When Sr3SiN3 (R-3) is calculated with DFT (r2SCAN) (remark: doubtful: the gap is so narrow that the bands may be inverted), the conduction-band effective mass is 1.49 m_e.

We ran DFT (r2SCAN) on rhombohedral Bi₂AuK₂Cs₃ (R3̄m) (shear strain of +1.8% between the [0001] and [112̄0] directions) and found that its conduction-band effective mass is 0.18 m_e.

When alpha-PbO2-type magnesium hydride (+1.6% strain applied along the [010] axis) is calculated with hybrid DFT (HSE06), the conduction-band effective mass is 0.51 m_e.

We ran DFT (r2SCAN) on monoclinic ordered CdS₀.₆Se₀.₄ (Cm) and found that its conduction-band effective mass is 0.12 m_e.

When orthorhombic TaSr₂NO₃ (Immm) (at 8 GPa) is calculated with BEEF-vdW (remark: doubtful), the conduction-band effective mass is 0.26 m_e.

When orthorhombic PtNa₂S₂ (Immm) (+0.8% strain applied along the [010] axis) is calculated with hybrid DFT (HSE06) (remark: doubtful), the conduction-band effective mass is 0.41 m_e.

When triclinic C₃₀H₁₂O₄ (P1̄) (at 2 GPa) is calculated with non-SCC DFTB+LJ (tight binding) (remark: doubtful), the conduction-band effective mass is 6.41 m_e.

When orthorhombic V₂MgO₅ (Cmcm) (at 3 GPa) is calculated with DFT-PBEsol (remark: doubtful), the conduction-band effective mass is 2.20 m_e.